First-principles data

formula & symmetry & case & experimental value & theory & remark & surface formation energy [J m⁻²] \\
\hline
hexagonal HgWSe2(0001) surface & P-6m2 & - & - & r2SCAN+rVV10 & - & 0.24 \\
orthorhombic ZnAl2SiN4(010) surface & Pmn2_1 & - & - & DFT-r2SCAN & - & 2.21 \\
monoclinic Pm2Si2O7(101) surface & P2_1/c & - & - & DFT-r2SCAN & - & 1.05 \\
monoclinic GdAu3O6(11-5) surface & C2/c & - & - & DFT-r2SCAN & may be polar & 1.24 \\
tetragonal BeIn2GeN4(103) surface & I-4 & - & - & r2SCAN+rVV10 & may be polar & 2.30 \\
downeyite (SeO2) & - & (301) slab & - & DFT-r2SCAN & - & 0.29 \\
cubic Ru2TiGe(331) surface & Fm-3m & - & - & DFT-r2SCAN & - & 2.74 \\
hexagonal CaAs2O6(10-14) surface & P6_3/mcm & - & - & DFT-r2SCAN & - & 0.86 \\
orthorhombic Ta5W4B2(130) surface & Cmmm & - & - & DFT-r2SCAN & - & 3.70 \\
(ClF2)(PF6) & P-1 & (1-10) surface & - & r2SCAN+rVV10 & - & 0.15 \\
gamma-Li3PS4(230) surface & - & - & - & r2SCAN+rVV10 & - & 0.37 \\
tetragonal LiFe2GaRh2O8(100) surface & P4_32_12 & - & - & r2SCAN+U & - & 1.52 \\
tetragonal Pd5AgHg2(110) surface & I4/mmm & - & - & DFT-r2SCAN & - & 1.26 \\
monoclinic AlCr(BO3)2(110) surface & C2/m & - & - & DFT-r2SCAN & - & 1.17 \\
tetragonal Sc2SnSbTe2(111) surface & P-4m2 & - & - & r2SCAN+rVV10 & - & 0.58 \\
MnFe3Ga & P21/m & (011) surface & - & DFT-r2SCAN & - & 1.96 \\
monoclinic Cu(CO2)(BF4) & C2 & (130) slab & - & r2SCAN+U+rVV10 & - & 0.15 \\
rhombohedral Sr4IrO6(12-32) surface & R-3c & - & - & DFT-r2SCAN & - & 1.13 \\
cubic Zr3Al3N(110) surface & Fd-3m & - & - & DFT-r2SCAN & - & 1.84 \\
orthorhombic Zr2Co2SnTe(010) surface & Pmc2_1 & - & - & r2SCAN+rVV10 & - & 1.52 \\
orthorhombic CsCo2As2(001) surface & Amm2 & without spin polarization & - & DFT-r2SCAN & perhaps lowered by a distortion & 0.47 \\
ZnSc6N4 & I4/mmm & (114) surface & - & DFT-r2SCAN & - & 1.49 \\
TaC & P63/mmc & (20-21) surface & TaC (phase not stated): mean surface energy = 1.29 J/m² (1373 K) & DFT-r2SCAN & - & 2.48 \\
orthorhombic BiInO3(100) surface & Pna2_1 & - & - & DFT-r2SCAN & - & 0.92 \\
trigonal CaAl4Ti5N10(01-13) surface & P3m1 & - & - & DFT-r2SCAN & - & 1.91 \\
rhombohedral Be10O7N2(10-14) surface & R3m & - & - & DFT-r2SCAN & - & 1.75 \\
tetragonal Cs3NaMgSe2I2(107) surface & I-4m2 & - & - & r2SCAN+rVV10 & - & 0.28 \\
cubic Zr3Ag(111) surface & Pm-3m & - & - & r2SCAN+rVV10 & - & 1.80 \\
trigonal BaMg2N2(10-10) surface & P-3m1 & - & - & DFT-r2SCAN & - & 0.78 \\
Li2InSb & Fm-3m & (331) surface & - & r2SCAN+rVV10 & perhaps lowered by a distortion & 0.46 \\
VW & Pm-3m & (111) surface & - & DFT-r2SCAN & - & 3.53 \\
tetragonal CoNi2Pt(221) surface & P4/mmm & - & - & DFT-r2SCAN & - & 2.17 \\